Relaxed structures from a DFT study of Zn on Al's site near the interface of amorphous Al2O3 on amorphous InGaZn4O7

They can include metastable forms and reference structures, such as a clean host or a free molecule. Learned potentials proposed many of the starting structures, and made any amorphous part.

A periodic cell (Al51Ga11In11O155Zn45, charge +1), relaxed in r2SCAN:
273
Lattice="11 0 0 0 11 0 0 0 25.5228" pbc="T T T"
Al 3.626 1.34 0.049
O 2.182 0.311 0.058
O 5.593 4.017 0.148
Zn 3.592 4.375 0.065
Zn 0.567 1.354 0.182
Zn 2.366 6.848 0.203
Al 10.646 4.612 0.357
Zn 5.096 8.633 0.404
Ga 6.649 0.467 0.527
In 7.376 5.731 0.531
O 8.626 7.541 0.513
Zn 10.57 7.901 0.535
O 3.18 8.766 0.787
O 6.854 9.684 0.756
Zn 8.609 2.357 1.366
O 2.972 5.585 1.457
O 5.99 7.13 1.459
O 3.986 1.887 1.703
O 10.424 1.618 1.814
O 6.9 1.42 2.105
O 7.783 4.1 2.055
O 10.762 4.554 2.176
O 0.774 7.615 2.21
In 7.697 8.418 2.231
In 5.725 3.221 2.278
Zn 4.423 6.514 2.42
Zn 1.332 5.756 2.599
Zn 2.329 8.861 2.597
Zn 10.727 10.942 2.737
O 9.528 9.46 2.937
Ga 3.051 0.964 3.033
O 1.678 10.672 3.044
Zn 0.319 2.8 3.172
O 4.865 4.864 3.343
O 8.466 6.91 3.491
O 3.781 7.924 3.642
In 8.979 4.833 3.677
Zn 10.446 7.774 3.674
O 6.947 9.694 3.722
O 4.39 0.008 3.849
Zn 6.315 0.644 3.834
O 2.159 2.438 3.79
O 5.548 2.492 4.362
Zn 5.273 8.942 4.442
O 1.979 5.469 4.465
Ga 8.704 10.091 4.59
O 10.219 3.342 4.742
In 3.423 3.847 4.666
O 10.335 0.234 4.777
Zn 5.757 5.737 4.854
O 0.939 8.395 4.948
Zn 2.612 7.317 5.116
Zn 1.064 10.339 5.119
O 10.095 6.242 5.203
O 7.561 4.963 5.274
O 7.738 0.521 5.379
Ga 8.18 6.953 5.586
O 6.329 7.4 5.567
Zn 4.282 0.506 5.724
In 0.445 4.783 5.809
O 8.992 8.703 5.76
Zn 9.481 1.607 5.919
In 6.49 3.228 6.144
O 4.671 4.618 6.104
O 2.436 0.183 6.216
O 5.134 9.781 6.196
O 1.899 3.533 6.67
In 10.745 7.886 6.692
O 3.341 7.755 6.871
Zn 6.687 10.833 6.899
O 5.41 1.463 7.028
Zn 1.558 1.618 7.057
O 8.227 2.453 7.168
Zn 5.403 8.193 7.257
O 0.695 6.123 7.511
Zn 2.756 9.577 7.475
O 10.723 1.479 7.586
O 0.776 9.4 7.624
O 8.803 6.949 7.666
Zn 4.737 5.099 7.975
O 6.337 4.063 8.174
Zn 2.426 6.791 8.259
O 6.737 9.588 8.403
Ga 2.031 3.823 8.533
O 5.648 6.749 8.501
Zn 4.267 1.175 8.579
Zn 9.78 2.878 8.579
Zn 7.408 5.673 8.719
Zn 0.049 10.838 8.651
Zn 7.032 2.37 8.791
O 2.588 2.088 8.895
O 3.879 10.285 8.929
Zn 10.314 5.728 8.954
O 3.19 5.097 9.132
In 8.394 8.505 9.094
O 8.842 4.494 9.315
O 0.445 3.966 9.427
O 9.496 10.165 9.681
O 5.729 1.413 9.911
O 2.451 7.691 9.909
O 8.59 2.064 10.06
Zn 5.713 10.216 10.07
O 10.468 7.153 10.254
O 1.171 10.967 10.271
O 7.566 7.085 10.374
Zn 5.567 7.252 10.38
In 2.863 9.599 10.707
Ga 8.562 0.397 10.819
In 2.159 1.697 10.995
Ga 8.431 3.699 11.095
Ga 1.108 7.259 11.061
Zn 3.485 5.111 11.229
O 4.813 8.829 11.226
O 6.609 3.917 11.314
O 7.17 10.386 11.342
Ga 5.426 2.478 11.38
Zn 0.43 4.394 11.386
Zn 10.781 9.985 11.415
O 3.72 3.185 11.498
Zn 8.991 6.956 11.712
O 3.525 0.307 11.79
O 9.621 4.942 11.821
O 4.965 6.15 11.925
O 1.719 5.761 12.042
O 1.201 8.819 12.033
O 9.775 0.433 12.18
O 0.73 2.658 12.164
O 9.413 8.672 12.613
Zn 6.486 5.299 12.762
O 8.445 2.643 12.852
Zn 4.755 7.842 12.98
Zn 7.745 9.588 13.012
O 5.645 1.627 13.108
Ga 10.178 2 13.136
Al 4.142 0.524 13.404
O 8.016 6.249 13.574
Zn 0.013 8.578 13.687
Zn 9.668 5.279 13.781
O 3.018 7.526 13.853
Zn 4.31 3.258 14.047
Al 2.004 6.066 14.015
Ga 7.115 2.423 14.102
Zn 1.574 2.671 14.147
O 6.362 8.332 14.081
O 2.717 4.416 14.206
O 0.21 6.663 14.195
O 3.196 1.651 14.261
O 6.185 4.076 14.312
O 4.238 9.972 14.315
O 0.205 1.231 14.401
O 10.494 3.707 14.382
O 7.21 10.655 14.581
O 1.243 9.614 14.818
Al 2.865 8.91 14.929
Al 7.582 7.312 14.956
Al 5.799 9.767 15.245
Al 0.363 10.981 15.542
O 7.8 1.897 15.746
O 9.078 7.799 15.809
O 9.705 10.405 15.931
Al 8.13 0.187 15.963
Al 5.89 4.776 16.041
O 4.329 5.684 15.982
O 1.801 6.004 15.954
Al 0.159 6.713 16.032
O 4.579 3.24 16.127
Al 10.737 3.754 16.106
Al 2.945 4.429 16.121
O 1.477 3.241 16.238
O 6.797 6.379 16.197
O 5.32 0.156 16.537
O 10.097 5.402 16.574
O 3.185 8.402 16.577
O 6.416 8.911 16.679
O 7.388 4.152 16.968
Al 9.724 8.956 16.957
O 0.894 0.52 17.05
Al 4.823 1.781 17.088
O 0.33 8.19 17.053
O 9.835 2.845 17.247
Al 3.5 6.492 17.383
Al 1.601 1.987 17.521
Al 7.94 2.517 17.527
Al 8.547 5.353 17.54
O 7.731 0.05 17.712
Al 6.41 7.457 17.773
Al 1.918 8.65 17.825
O 3.272 1.533 17.922
O 3.045 4.723 17.902
Al 6.08 10.258 17.969
O 6.144 2.341 18.189
O 5.017 6.534 18.401
O 7.773 6.598 18.545
O 2.414 7.187 18.611
O 9.454 9.428 18.649
O 2.223 10.04 18.827
O 1.077 2.931 18.913
O 5.933 8.817 19.039
O 8.756 1.906 19.116
Al 10.18 3.061 19.11
O 9.16 4.57 19.094
Al 3.326 0.354 19.248
O 5.087 0.143 19.319
Al 8.924 0.14 19.253
Al 2.487 4.178 19.459
Al 5.725 3.094 19.712
Al 9.991 8.496 20.038
O 3.918 3.101 20.087
O 6.435 4.693 20.052
O 1.115 5.278 20.056
Al 8.169 5.623 20.144
Al 5.167 5.931 20.058
O 0.718 8.408 20.106
O 10.666 0.253 20.249
Al 1.997 6.952 20.316
O 9.328 6.985 20.449
Al 1.172 10.142 20.407
Al 4.992 8.661 20.536
O 3.542 5.577 20.616
O 7.734 10.764 20.557
O 2.429 0.435 20.784
Al 6.097 0.338 20.879
O 10.523 3.02 20.951
O 3.263 8.346 20.96
O 5.884 2.067 21.144
O 5.801 7.176 21.158
Al 0.559 4.356 21.423
O 9.541 9.172 21.625
O 5.239 9.99 21.647
Al 10.715 1.412 21.677
Al 4.227 2.621 21.829
O 8.357 5.564 22.025
O 2.169 3.76 22.066
O 1.786 6.631 22.127
Al 8.998 7.328 22.168
Al 8.363 10.399 22.248
O 0.947 10.056 22.345
O 9.193 1.109 22.494
Al 3.259 5.342 22.49
Al 2.332 0.32 22.577
Al 2.937 8.088 22.728
O 3.933 1.158 22.781
O 4.684 4.081 22.785
O 7.565 8.067 22.858
O 6.808 0.294 22.981
O 1.04 1.607 22.972
O 10.78 4.806 22.97
Al 5.921 7.307 23.047
O 4.166 6.832 23.129
Al 8.953 4.57 23.316
O 10.375 7.483 23.307
O 7.54 3.368 23.372
Al 10.639 9.297 23.384
Al 5.05 10.543 23.394
Al 7.872 1.632 23.528
O 3.208 9.87 23.502
Al 0.769 6.361 23.648
Al 1.642 3.275 23.794
Al 6.034 4.242 23.903
O 9.056 9.996 23.893
O 2.292 5.111 24.107
O 6.522 5.92 24.089
O 5.583 8.85 24.076
O 1.9 7.875 24.197
Zn 7.76 8.821 24.67
O 3.029 2.742 24.78
Al 2.122 9.56 25.037
O 5.057 0.425 25.086
O 0.409 3.198 25.147
O 9.045 4.718 25.105
O 0.306 9.516 25.128
O 8.001 1.451 25.263
O 0.363 6.151 25.444

A periodic cell (Al51Ga11In11O155Zn45, net moment 1 μB), relaxed in r2SCAN:
273
Lattice="11 0 0 0 11 0 0 0 25.5228" pbc="T T T"
O 2.153 0.315 0.043
Al 3.589 1.356 0.03
Zn 3.519 4.362 0.107
Zn 0.516 1.33 0.16
O 5.517 4.126 0.205
Zn 2.376 6.856 0.183
Al 10.624 4.579 0.347
Zn 5.092 8.62 0.387
In 7.421 5.723 0.453
O 8.621 7.572 0.475
Zn 10.58 7.906 0.5
Ga 6.58 0.475 0.604
O 3.163 8.775 0.761
O 6.815 9.698 0.81
Zn 8.577 2.401 1.317
O 6 7.12 1.438
O 2.935 5.609 1.473
O 3.941 1.914 1.682
O 10.386 1.628 1.806
O 7.761 4.129 2.036
O 6.847 1.472 2.139
O 10.725 4.562 2.179
O 0.752 7.638 2.192
In 7.664 8.4 2.243
In 5.69 3.272 2.279
Zn 4.424 6.527 2.396
Zn 1.291 5.773 2.588
Zn 2.317 8.875 2.578
Zn 10.689 10.956 2.729
O 9.493 9.472 2.929
Ga 3.022 0.981 3.019
O 1.648 10.683 3.028
Zn 0.292 2.807 3.155
O 4.831 4.895 3.356
O 8.473 6.915 3.483
O 3.765 7.935 3.624
In 8.958 4.834 3.669
Zn 10.425 7.794 3.658
O 6.925 9.701 3.734
O 4.359 0.02 3.83
Zn 6.277 0.664 3.846
O 2.129 2.45 3.785
O 5.476 2.519 4.372
Zn 5.242 8.96 4.443
O 1.947 5.472 4.457
Ga 8.675 10.098 4.587
O 10.197 3.341 4.74
In 3.403 3.852 4.671
O 10.309 0.237 4.773
Zn 5.732 5.753 4.863
O 0.916 8.399 4.933
Zn 2.591 7.316 5.094
Zn 1.044 10.344 5.101
O 10.069 6.242 5.215
O 7.536 4.959 5.261
O 7.715 0.538 5.384
Ga 8.171 6.957 5.588
O 6.327 7.408 5.563
Zn 4.257 0.517 5.713
In 0.423 4.782 5.805
O 8.98 8.711 5.756
Zn 9.463 1.615 5.912
In 6.454 3.238 6.145
O 4.641 4.641 6.114
O 2.41 0.187 6.205
O 5.102 9.791 6.196
O 1.881 3.534 6.665
In 10.736 7.888 6.683
O 3.316 7.745 6.848
Zn 6.656 10.835 6.899
O 5.391 1.472 7.022
Zn 1.542 1.619 7.059
O 8.208 2.464 7.163
Zn 5.386 8.19 7.248
O 0.681 6.119 7.51
Zn 2.756 9.577 7.458
O 10.704 1.479 7.581
O 0.768 9.393 7.621
O 8.793 6.954 7.666
Zn 4.728 5.118 7.983
O 6.324 4.068 8.172
Zn 2.413 6.796 8.25
O 6.743 9.612 8.408
Ga 2.024 3.83 8.527
O 5.637 6.76 8.511
Zn 4.26 1.167 8.576
Zn 9.774 2.876 8.584
Zn 0.045 10.832 8.646
Zn 7.403 5.682 8.716
Zn 7.021 2.378 8.792
O 2.586 2.097 8.886
O 3.871 10.284 8.92
Zn 10.303 5.728 8.95
O 3.177 5.101 9.138
In 8.382 8.514 9.086
O 8.836 4.49 9.311
O 0.44 3.96 9.427
O 9.494 10.165 9.689
O 5.721 1.416 9.91
O 2.449 7.694 9.899
O 8.582 2.062 10.062
Zn 5.718 10.219 10.078
O 10.47 7.145 10.257
O 1.18 10.974 10.253
O 7.566 7.095 10.377
Zn 5.567 7.261 10.389
In 2.866 9.604 10.696
Ga 8.56 0.395 10.831
In 2.159 1.697 10.983
Ga 8.428 3.699 11.093
Ga 1.11 7.263 11.054
Zn 3.489 5.108 11.231
O 4.806 8.832 11.237
O 6.609 3.914 11.321
Ga 5.429 2.472 11.386
Zn 0.426 4.398 11.382
Zn 10.789 9.992 11.402
O 7.161 10.411 11.372
O 3.724 3.181 11.503
Zn 8.992 6.966 11.711
O 3.517 0.311 11.801
O 9.615 4.942 11.819
O 4.966 6.144 11.933
O 1.718 5.763 12.039
O 1.202 8.821 12.027
O 9.795 0.444 12.172
O 0.743 2.666 12.164
O 9.398 8.67 12.624
Zn 6.488 5.3 12.768
O 8.446 2.639 12.864
Zn 4.751 7.839 12.981
Zn 7.737 9.587 13.026
O 5.652 1.623 13.119
Ga 10.184 2.003 13.134
Al 4.145 0.524 13.409
O 8.014 6.248 13.591
Zn 0.007 8.585 13.672
Zn 9.668 5.283 13.777
O 3.011 7.535 13.85
Zn 4.323 3.257 14.045
Al 2.001 6.073 14
Ga 7.125 2.413 14.12
Zn 1.589 2.671 14.132
O 6.347 8.309 14.112
O 2.743 4.432 14.191
O 0.204 6.669 14.187
O 3.211 1.653 14.278
O 6.199 4.07 14.318
O 4.239 9.976 14.326
O 0.207 1.234 14.4
O 10.502 3.711 14.368
O 7.216 10.622 14.617
O 1.232 9.61 14.813
Al 2.857 8.916 14.926
Al 7.594 7.313 14.972
Al 5.791 9.746 15.268
Al 0.359 10.981 15.537
O 7.785 1.869 15.774
O 9.082 7.816 15.837
O 1.801 6.009 15.933
Al 8.119 0.163 16.008
Al 5.899 4.763 16.045
O 4.364 5.711 15.967
Al 0.154 6.714 16.023
O 9.712 10.413 15.975
O 4.598 3.246 16.137
Al 10.745 3.752 16.09
Al 2.958 4.458 16.098
O 1.497 3.25 16.201
O 6.886 6.344 16.244
O 5.335 0.144 16.561
O 10.085 5.398 16.553
O 3.186 8.424 16.576
O 6.389 8.882 16.705
O 0.935 0.512 17.026
O 7.377 4.122 16.968
Al 9.738 8.962 16.997
Al 4.847 1.778 17.091
O 0.336 8.178 17.065
O 9.855 2.809 17.214
Al 3.538 6.508 17.381
Al 1.644 1.981 17.466
Al 7.964 2.517 17.545
Al 8.499 5.382 17.491
Al 6.44 7.455 17.817
Al 1.919 8.659 17.832
O 7.737 10.988 17.76
O 3.298 1.518 17.919
O 3.067 4.747 17.872
Al 6.074 10.246 18.003
O 6.162 2.312 18.21
O 5.049 6.518 18.408
O 7.803 6.6 18.591
O 2.46 7.208 18.607
O 9.493 9.398 18.714
O 1.116 2.94 18.837
O 2.167 10.052 18.845
O 9.141 4.518 19.018
O 8.796 1.871 19.114
Al 10.224 3.051 19.056
O 5.951 8.804 19.072
Al 8.937 0.108 19.343
Al 3.302 0.343 19.259
O 5.065 0.111 19.366
Al 2.488 4.174 19.402
Al 5.708 3.082 19.715
O 1.154 5.295 20.011
O 3.91 3.131 20.061
O 6.444 4.674 20.051
Al 5.184 5.925 20.072
O 0.719 8.38 20.097
Al 9.991 8.354 20.06
Al 8.19 5.493 20.157
Al 2.032 6.956 20.307
O 10.583 0.317 20.443
Al 1.109 10.15 20.447
O 9.349 6.835 20.528
Al 4.973 8.651 20.542
O 3.552 5.618 20.621
O 7.722 10.72 20.619
O 2.394 0.443 20.782
O 10.619 3.097 20.844
Al 6.084 0.359 20.947
O 3.248 8.363 20.96
O 5.849 2.084 21.15
O 5.792 7.172 21.172
Al 0.631 4.403 21.406
O 9.571 9.088 21.593
O 5.272 9.945 21.679
Al 10.658 1.602 21.776
Al 4.161 2.676 21.837
O 2.228 3.745 22.052
O 8.432 5.301 22.073
O 1.76 6.621 22.12
Al 8.07 9.868 22.211
Al 8.987 7.065 22.254
O 0.997 9.973 22.344
Al 3.269 5.387 22.495
Al 2.324 0.322 22.568
O 3.934 1.154 22.75
Al 2.876 8.127 22.723
O 4.649 4.15 22.768
O 7.594 8.102 22.755
O 6.822 0.27 22.928
O 9.342 2.161 22.872
O 1.046 1.601 22.981
O 10.902 4.702 23.003
O 4.135 6.905 23.141
Al 5.895 7.357 23.054
Al 8.995 4.04 23.242
O 10.338 7.445 23.345
Al 10.585 9.297 23.292
Al 5.027 10.548 23.415
O 7.264 3.272 23.532
O 3.21 9.876 23.516
Al 7.832 1.587 23.603
Al 0.753 6.326 23.663
O 9.034 10.154 23.717
Al 1.613 3.321 23.785
Al 5.936 4.3 23.947
O 2.304 5.141 24.113
O 6.492 5.979 24.07
O 5.656 8.891 24.086
O 1.854 7.88 24.197
O 3.045 2.756 24.722
Zn 7.834 8.953 24.742
Al 2.07 9.567 25.021
O 5.034 0.444 25.088
O 9.042 4.532 25.06
O 0.242 9.545 25.074
O 0.484 3.195 25.213
O 7.991 1.33 25.326
O 0.333 6.128 25.454

A periodic cell (Al51Ga11In11O155Zn45, charge -1), relaxed in r2SCAN:
273
Lattice="11 0 0 0 11 0 0 0 25.5228" pbc="T T T"
O 2.147 0.33 0.023
Al 3.581 1.373 0.037
Zn 3.504 4.42 0.062
Zn 0.503 1.316 0.199
O 5.494 4.121 0.209
Al 10.635 4.554 0.34
O 8.594 7.638 0.339
Zn 2.228 6.979 0.376
Zn 10.53 7.909 0.431
Zn 5.096 8.622 0.396
In 7.473 5.745 0.48
Ga 6.551 0.488 0.617
O 3.184 8.838 0.777
O 6.791 9.715 0.818
Zn 8.571 2.377 1.349
O 6.019 7.114 1.434
O 2.935 5.611 1.472
O 3.939 1.91 1.69
O 10.377 1.605 1.83
O 7.743 4.089 2.043
O 0.86 7.637 2.077
O 6.828 1.466 2.161
O 10.778 4.51 2.154
In 7.701 8.387 2.204
In 5.668 3.27 2.289
Zn 4.436 6.522 2.374
Zn 1.29 5.733 2.597
Zn 2.348 8.926 2.615
Zn 10.696 10.965 2.825
O 9.49 9.472 2.949
Ga 3.032 0.981 3.042
O 8.787 6.781 2.987
O 1.656 10.705 3.045
Zn 0.311 2.807 3.152
O 4.833 4.905 3.364
Zn 10.451 7.769 3.521
O 3.775 7.919 3.621
In 8.95 4.836 3.665
O 6.922 9.578 3.728
O 4.391 0 3.803
Zn 6.311 0.622 3.848
O 2.141 2.46 3.793
O 5.41 2.522 4.423
O 1.908 5.462 4.465
Zn 5.212 8.985 4.455
Ga 8.642 10.028 4.623
O 10.195 3.36 4.717
In 3.407 3.856 4.692
O 10.29 0.186 4.832
O 0.898 8.371 4.825
Zn 5.723 5.78 4.863
Zn 2.583 7.29 5.068
Zn 1.013 10.322 5.243
O 7.527 4.99 5.267
O 9.955 6.245 5.276
O 7.661 0.467 5.362
O 6.369 7.39 5.617
Zn 4.317 0.606 5.668
In 0.375 4.795 5.814
O 8.941 8.658 5.83
Zn 9.44 1.606 5.912
Ga 8.155 6.863 5.915
O 4.627 4.687 6.123
O 2.467 0.275 6.163
In 6.449 3.262 6.183
O 5.009 9.787 6.227
In 10.776 7.917 6.608
O 1.857 3.574 6.681
O 3.275 7.719 6.818
Zn 6.633 10.807 6.901
Zn 1.536 1.646 7.041
O 5.417 1.477 7.061
O 8.214 2.492 7.147
Zn 5.383 8.16 7.247
Zn 2.909 9.621 7.35
O 0.816 9.507 7.416
O 0.631 6.163 7.506
O 10.725 1.492 7.609
O 8.717 6.895 7.776
Zn 4.69 5.133 7.999
O 6.26 4.053 8.222
Zn 2.391 6.813 8.241
O 6.753 9.622 8.421
Zn 9.716 2.877 8.546
Ga 1.994 3.846 8.541
Zn 4.25 1.188 8.58
O 5.59 6.775 8.562
Zn 0.074 10.824 8.612
Zn 6.997 2.349 8.774
Zn 7.314 5.642 8.845
O 2.586 2.127 8.907
O 3.867 10.305 8.929
Zn 10.254 5.736 8.953
O 3.136 5.123 9.164
In 8.343 8.514 9.155
O 0.409 3.994 9.428
O 8.806 4.481 9.35
O 9.533 10.142 9.676
O 5.703 1.396 9.94
O 2.39 7.727 9.879
O 8.563 2.047 10.065
Zn 5.704 10.232 10.072
O 1.178 10.969 10.242
O 10.44 7.149 10.272
O 7.53 7.089 10.444
Zn 5.527 7.287 10.417
In 2.857 9.615 10.686
Ga 8.574 0.375 10.807
In 2.148 1.7 10.98
Ga 8.426 3.683 11.098
Ga 1.087 7.268 11.058
Zn 3.477 5.109 11.232
O 6.607 3.911 11.347
O 4.776 8.855 11.267
O 7.197 10.349 11.335
Ga 5.425 2.475 11.391
Zn 0.409 4.406 11.376
Zn 10.797 9.992 11.393
O 3.722 3.186 11.545
Zn 8.984 6.955 11.743
O 3.479 0.316 11.827
O 9.604 4.936 11.845
O 1.703 5.772 12.047
O 4.942 6.142 11.96
O 1.193 8.82 12.041
O 9.793 0.435 12.167
O 0.735 2.67 12.164
O 9.393 8.659 12.652
Zn 6.48 5.31 12.771
O 8.446 2.63 12.877
Zn 4.735 7.845 12.993
Zn 7.735 9.587 13.023
O 5.646 1.612 13.127
Ga 10.183 1.991 13.127
Al 4.128 0.53 13.422
O 8.005 6.24 13.616
Zn 0.008 8.591 13.681
Zn 9.662 5.276 13.793
O 2.999 7.538 13.866
Zn 4.313 3.269 14.024
Al 1.991 6.076 14.001
Ga 7.116 2.411 14.121
Zn 1.582 2.677 14.132
O 6.337 8.31 14.12
O 2.733 4.437 14.198
O 0.2 6.672 14.202
O 3.208 1.663 14.303
O 6.191 4.067 14.321
O 4.23 9.982 14.341
O 0.208 1.23 14.397
O 10.51 3.711 14.377
O 7.215 10.62 14.619
O 1.23 9.615 14.831
Al 2.853 8.919 14.939
Al 7.584 7.317 14.981
Al 5.788 9.749 15.27
Al 0.357 10.989 15.545
O 7.782 1.868 15.777
O 1.802 6.009 15.946
O 9.066 7.82 15.852
Al 8.117 0.163 16.009
Al 5.894 4.763 16.044
O 4.361 5.714 15.969
Al 0.159 6.713 16.032
O 9.711 10.415 15.977
O 4.596 3.252 16.14
Al 10.749 3.757 16.097
Al 2.959 4.457 16.102
O 1.498 3.254 16.209
O 6.878 6.347 16.254
O 5.337 0.148 16.562
O 10.084 5.402 16.562
O 3.182 8.421 16.586
O 6.38 8.885 16.709
O 0.919 0.528 17.038
O 7.379 4.127 16.965
Al 9.735 8.964 16.999
Al 4.846 1.783 17.088
O 0.332 8.177 17.072
O 9.855 2.814 17.216
Al 3.535 6.507 17.383
Al 1.644 1.99 17.476
Al 7.964 2.522 17.542
Al 8.494 5.389 17.494
Al 6.436 7.458 17.822
Al 1.914 8.652 17.844
O 7.739 10.983 17.76
O 3.298 1.518 17.916
O 3.068 4.746 17.879
Al 6.073 10.249 18.008
O 6.164 2.315 18.204
O 5.047 6.519 18.41
O 7.802 6.607 18.597
O 2.462 7.204 18.614
O 9.493 9.398 18.715
O 1.116 2.95 18.845
O 2.172 10.054 18.838
O 9.137 4.522 19.018
O 8.792 1.874 19.109
Al 10.221 3.054 19.056
O 5.947 8.806 19.075
Al 8.939 0.111 19.339
Al 3.308 0.344 19.256
O 5.07 0.12 19.365
Al 2.496 4.186 19.418
Al 5.714 3.081 19.712
O 6.448 4.673 20.045
O 1.151 5.304 20.019
O 3.92 3.13 20.056
Al 5.185 5.921 20.072
O 0.725 8.385 20.084
Al 9.996 8.351 20.057
Al 8.191 5.497 20.162
Al 2.037 6.963 20.317
O 10.583 0.324 20.431
Al 1.11 10.157 20.442
O 9.357 6.834 20.532
Al 4.977 8.645 20.55
O 3.552 5.61 20.617
O 7.721 10.723 20.61
O 2.396 0.445 20.771
O 10.608 3.098 20.84
Al 6.085 0.363 20.954
O 3.254 8.359 20.969
O 5.859 2.089 21.147
O 5.798 7.164 21.167
Al 0.627 4.398 21.404
O 9.584 9.1 21.579
O 5.273 9.946 21.675
Al 10.654 1.603 21.774
Al 4.168 2.681 21.836
O 2.232 3.737 22.028
O 8.43 5.301 22.073
O 1.775 6.634 22.127
Al 8.077 9.868 22.19
Al 8.999 7.06 22.262
O 1 9.981 22.329
Al 3.273 5.38 22.499
Al 2.327 0.324 22.558
O 3.938 1.152 22.733
Al 2.893 8.112 22.744
O 7.6 8.108 22.724
O 4.659 4.15 22.771
O 6.816 0.275 22.921
O 9.34 2.16 22.871
O 1.051 1.603 22.955
O 10.895 4.705 22.992
O 4.154 6.89 23.134
Al 5.912 7.345 23.059
Al 8.992 4.04 23.247
O 10.364 7.454 23.33
Al 10.588 9.31 23.276
Al 5.025 10.553 23.413
O 7.265 3.269 23.539
O 3.212 9.875 23.509
Al 7.836 1.582 23.613
Al 0.785 6.321 23.676
O 9.037 10.184 23.688
Al 1.616 3.306 23.774
Al 5.942 4.302 23.97
O 2.283 5.117 24.085
O 6.513 5.977 24.083
O 5.664 8.892 24.081
O 1.886 7.864 24.233
O 3.05 2.765 24.715
Zn 7.789 9.019 24.71
O 0.248 9.553 25.042
Al 2.079 9.581 25.018
O 5.023 0.458 25.077
O 9.046 4.528 25.063
O 0.472 3.166 25.188
O 7.976 1.327 25.34
O 0.308 6.116 25.442
